Simulation summary

hybrid DFT (HSE06) predicts that cadmium mercury zinc telluride (CdHg2Zn3Te6) (space group P31m) has an electron effective mass m* of 0.08 m_0. DFT (PBEsol) gives rubidium palladium oxide (Rb2PdO2) (space group Cmc2_1) an electron effective mass m* of 1.98 m_0. r2SCAN+rVV10+SOC gives K2PbSeTe (space group P2_1/m) an electron effective mass m* of 0.43 m_0. DFT (r2SCAN) gives Cl5FRb3Rh (space group Cm) (remark: doubtful) an electron effective mass m* of 2.09 m_0. rVV10 gives lithium rhenium bromide (Li2ReBr6) (space group P-31m) (remark: not the ground state; doubtful) an electron effective mass m* of 2.18 m_0. hybrid DFT (HSE06) gives CuAg2TaSSe3 (space group Cm) an electron effective mass m* of 1.06 m_0. rev-vdW-DF2 predicts that B3N2P (space group I-4m2) has an electron effective mass m* of 0.43 m_0. DFT (LDA) predicts that In2S2Se (space group R-3m) has an electron effective mass m* of 0.21 m_0. BEEF-vdW predicts that Cd2GeP4Si (space group I-4) has an electron effective mass m* of 0.11 m_0. GAM predicts that AsCd2GeP3Sn (space group P1) has an electron effective mass m* of 0.05 m_0. hybrid DFT (HSE06) predicts that CNiO5 (space group P1) (remark: doubtful: the run may have ended in a false, metastable or unconverged electronic or spin state) has an electron effective mass m* of 5.36 m_0. rev-vdW-DF2 gives a freestanding sheet of BiSb3Te6 (space group Pm) (number of layers: 2) an electron effective mass m* of 0.08 m_0. DFT (r2SCAN) gives K2PdSSe (space group Cm) (remark: doubtful) an electron effective mass m* of 0.61 m_0. DFT (LDA) predicts that lead cadmium sulfide (PbCd3S4) (space group Cm) has an electron effective mass m* of 0.45 m_0. DFT (r2SCAN) gives Ti2N2S (space group Cmc21) an electron effective mass m* of 0.95 m_0. DFT (r2SCAN) gives lead cadmium tin sulfide (PbCdSnS3) (space group P3m1) an electron effective mass m* of 0.27 m_0. WC gives Hg2In3P3S3Zn (space group Cm) an electron effective mass m* of 0.06 m_0. optB88-vdW predicts that a freestanding sheet of tin oxide (SnO2) (space group P-3m1) (number of layers: 2) has an electron effective mass m* of 0.30 m_0. rVV10 gives a freestanding sheet of S7SeZr4 (space group Cm) (number of layers: 3) an electron effective mass m* of 0.52 m_0. DFT (PBEsol) predicts that In3GaAl4Sb8 (space group Pm) (remark: doubtful: the gap is so narrow that the bands may be inverted) has an electron effective mass m* of 0.04 m_0. DFT (r2SCAN) predicts that Na3LiC4N4 (space group Pm) (remark: doubtful) has an electron effective mass m* of 2.13 m_0. DFT (LDA) gives HfS3Se3Zr2 (space group R3) an electron effective mass m* of 0.55 m_0. N12-SX predicts that a freestanding sheet of hafnium titanium tin sulfide (HfTiSnS6) (space group R3) (number of layers: 1) has an electron effective mass m* of 0.52 m_0. SCAN+rVV10 gives rubidium gallium fluoride (RbGaF3) (space group P-1) (remark: doubtful) an electron effective mass m* of 1.05 m_0. SCAN gives MgBeSi2P4 (space group I-4) an electron effective mass m* of 0.37 m_0. DFT (PBEsol) gives CdSe2Te3Zn4 (space group Cm) an electron effective mass m* of 0.08 m_0. DFT (PBEsol) predicts that Ge2Mg2S2SeTe (space group Cm) has an electron effective mass m* of 0.28 m_0. DFT (PBEsol) gives Mg6STe5 (space group C2/m) (remark: doubtful) an electron effective mass m* of 0.23 m_0. MS-PBEl predicts that a freestanding sheet of sodium zirconium chloride (Na2ZrCl6) (space group R-3) (number of layers: 1) (remark: doubtful) has an electron effective mass m* of 2.88 m_0. HLE16 gives CdCu2SSe3Si (space group Cm) an electron effective mass m* of 0.23 m_0. r2SCAN+D3(BJ) gives a freestanding sheet of BrClO2Tl2 (space group Pmm2) (number of layers: 2) an electron effective mass m* of 0.29 m_0. r2SCAN-L predicts that Ir8S9Te3 (space group P1) has an electron effective mass m* of 0.82 m_0.